Computed values

GaGePt in F-43m by r2SCAN+rVV10 → cell volume per atom 18 Å³ per atom
TaMoRu3Rh3 in P-6m2 by PBEsol → E_form -0.3 eV atom⁻¹
ordered InP0.5Sb0.5 in Pmn2_1 by r2SCAN → softest optical mode frequency at q = 0 (negative if unstable) 29.81 1/cm, average lattice thermal conductivity at 300 K 11.44 W/m-K, mean κ_lat of the monoisotopic crystal at T = 300 K 11.48 W/m-K
FeHfInIr in F-43m, (110) plane strained biaxially by -1.2% by AM05 → computed energy band gap 0.0 eV